DFT results

Task: estimate the HISS result for an O vacancy with 2 N in place of 2 O beside it near the interface of monoclinic HfO2(001) on amorphous SiO2 (0.2 Å into the monoclinic HfO2 from interface 1) (remark: one site in one model; a metastable level in HSE06; involves a charge at which two N have bonded as N2 or its anion; the defect moves or rebonds away from this site; a nearby site is lower; a lower state of another sort isn't counted; includes a wider rearrangement of the stack; the same calculation in HSE06 missed its lab check).
Answer: ε(+5/+4) − E_VBM (monoclinic HfO2) 3.06 eV